Calculated properties

Task: estimate the HSE06 hybrid DFT result for cubic Rb₂LiScCl₆ [Fm-3m, #225].
Answer: calculated band gap Eg 5.35 eV

Q: What does HSE06 hybrid DFT give for tetragonal LiBeAs [P4/nmm, #129] (temperature: 300)?
A: The κL along c at 300 K (HSE06, phonon BTE) is 5.11 W/(m K).

Q: What does r²SCAN, from the optical spectrum give for orthorhombic TaRhP [Pnma, #62]?
A: The Drude plasma energy ħω_p is 3.20 eV.

Q: What does linear response in r²SCAN give for tetragonal YMgGa₃ [I-4m2, #119] (spin-orbit: if heavy)?
A: The electron-phonon coupling constant λ is 0.72.

Task: estimate the r2SCAN meta-GGA result for orthorhombic ScRu₄Ga₃ [Pmmm, #47].
Answer: B0 198 GPa

Task: estimate the r2SCAN meta-GGA result for rhombohedral Sc₄BiS₂ [R-3m, #166].
Answer: G 35 GPa and Young's modulus 92 GPa

Task: estimate the r²SCAN+rVV10 result for monoclinic Sc₇As₃Te₆ [C2/m, #12].
Answer: total magnetic moment per atom 0.00 Bohr magnetons per atom

Q: What does r2SCAN meta-GGA give for tetragonal Pd₅CdAs [P4/mmm, #123]?
A: The r2SCAN square-wire resistivity ρ (w = 8 nm, T = 300 K, any SOC correction included) is 19.6 μΩ cm, the electron Drude lifetime τD at T = 300 K from r2SCAN, with spin–orbit correction if any is 24.2 fs, the phonon-limited resistivity at 77 K from the Ziman formula (r2SCAN, including any spin-orbit correction) is 1.55 μΩ cm, the ħω_p (r²SCAN) is 4.84 eV, the (1/ρ)(dρ/dT) of the phonon-limited resistivity at 300 K in r2SCAN with any SOC correction is 0.353 % per K and the resistivity along the most resistive direction divided by that along the least resistive (r²SCAN, any spin-orbit correction included) is 1.17.

Q: What does HSE06 hybrid DFT give for Ga2Te3 [Imm2]?
A: The calculated minimum direct band gap is 1.15 eV.

Q: What does r2SCAN meta-GGA give for a (10-10)-oriented surface of hexagonal Zr₂RuGa₃ [P6₃/mmc, #194]?
A: The workfunction is 3.63 eV.

Q: What does HSE06 hybrid DFT give for tetragonal SrNdCrO₄ [I4mm, #107]?
A: The birefringence at 193 nm from the HSE06 band structure is 0.314 and the HSE06 refractive index at 193 nm is 2.78.

Task: estimate the HSE06 hybrid DFT result for orthorhombic Ca₂TiO₄ [Pbca, #61].
Answer: static dielectric constant ε0 61.2

Q: What does r2SCAN meta-GGA give for triclinic Tc₄Al₁₁ [P-1, #2]?
A: The average volume per atom is 14.9 A^3/atom.

Task: estimate the HSE06 hybrid DFT result for orthorhombic Ga₃BN₄ [Pmn2₁, #31].
Answer: calculated band gap Eg 4.03 eV

Q: What does r2SCAN meta-GGA give for a (0001)-oriented surface of rhombohedral RbW₂O₆ [R3m, #160]?
A: The surface energy γ is 0.65 J m⁻².

Task: estimate the r2SCAN meta-GGA result for hexagonal LuGaO₃ [P6₃cm, #185] (remark: without LO-TO splitting).
Answer: highest phonon wavenumber at q = 0 (without LO–TO splitting) 720 cm^-1

Q: What does G0W0 with spin-orbit coupling give for trigonal Pb₃Ga₃SbSi₂O₁₄ [P321, #150]?
A: The calculated band gap Eg is 4.72 eV.

Task: estimate the r²SCAN+rVV10 result for triclinic Ba₃SrCa₂W₂O₁₂ [P1, #1].
Answer: formation energy from the elements -3.13 eV/atom

Experimentally, Ti (P63/mmc) has a mean surface energy of 1.7 J/m².
Task: estimate the r2SCAN meta-GGA result for a (10-10)-oriented surface of alpha-titanium [P6₃/mmc, #194].
Answer: surface energy γ 2.24 J m⁻²

Q: What does BSE on r²SCAN give for Ca3Nb2O8 [C2/m]?
A: The O K-edge linear dichroism is 2.27 Mb and the BSE depth of the lowest-energy O K-edge XAS peak below the CBM is 2.0 eV.

Task: estimate the r2SCAN meta-GGA result for MoOs2 [C2/m].
Answer: B0 362 GPa

Task: estimate the r2SCAN meta-GGA result for GdNbO4 [C2/c].
Answer: total magnetic moment per atom 0.00 Bohr magnetons per atom

Task: estimate the r2SCAN meta-GGA result for orthorhombic Sc₃MgC₄ [Immm, #71].
Answer: G 115 GPa and Young's modulus 273 GPa

Task: estimate the Boltzmann equation in r²SCAN result for orthorhombic La₃Ge₂Cl [Immm, #71] (remark: without scattering by electrons; metallic, and in good metals electrons carry most of the heat; the lattice part leaves out scattering by electrons, so may be too high).
Answer: κL,max/κL,min at 300 K (r2SCAN, BTE) 2.02, lowest directional κL at 300 K (r2SCAN, phonon BTE) 3.98 W/(m K) and mean phonon thermal conductivity at 300 K calculated with the r2SCAN functional 6.24 W/(m K)

Q: What does r2SCAN meta-GGA give for monoclinic Sr₂Bi₂O₂S₃ [C2/m, #12]?
A: The calculated band gap Eg is 1.79 eV.

Q: What does r2SCAN meta-GGA give for monoclinic Ti₂Ta₂C₃ [C2/m, #12]?
A: The average volume per atom is 11.9 A^3/atom.

Q: What does DD-r²SCANH with spin-orbit coupling give for triclinic Ge₄SeS₃ [P-1, #2]?
A: The Eg^dir − Eg (DD-r2SCANH) is 0.00 eV.

Q: What does r2SCAN meta-GGA give for Cd4O3S [I-42m]?
A: The average volume per atom is 18.1 A^3/atom.

In the lab, SmGaSb2 (C2221) shows a density of 7.467 g/cm³ (orthorhombic, single crystal, calculated from lattice parameters, X-ray).
Q: What does r2SCAN meta-GGA give for orthorhombic SmGaSb₂ [C222₁, #20]?
A: The theoretical density is 7.33 g/cm^3, the energy relative to competing phases is 84 meV per atom and the Fermi-level density of states is 0.21 per eV per atom.

Task: estimate the HSE06 hybrid DFT result for triclinic LuMoO₄ [P-1, #2].
Answer: average volume per atom 13.1 A^3/atom

Task: estimate the r2SCAN meta-GGA result for hexagonal Li₃MgGa₂ [P6₃/mmc, #194].
Answer: theoretical density 2.96 g/cm^3, energy relative to competing phases 48 meV per atom, atomisation energy per atom 2.27 eV/atom and Fermi-level density of states 0.33 per eV per atom

Task: estimate the r²SCAN+rVV10 result for Cd2GeSe4 [I-4].
Answer: κL along a at 300 K (BTE, r2SCAN) 4.12 W/(m K), lattice thermal conductivity along the b axis at 300 K (BTE, r2SCAN) 4.12 W/(m K), lattice contribution to the c-axis thermal conductivity at 300 K from Boltzmann transport theory at the r2SCAN level 2.57 W/(m K), r2SCAN BTE mean free path Λ50 at 50% thermal conductivity accumulation at 300 K 69.2 nm, average lattice thermal conductivity κL at 300 K without isotope scattering (Boltzmann transport equation, r2SCAN) 3.69 W/(m K) and relative weight of four-phonon processes in the scattering of heat-conducting phonons at 300 K (r2SCAN Boltzmann transport) 11.2 %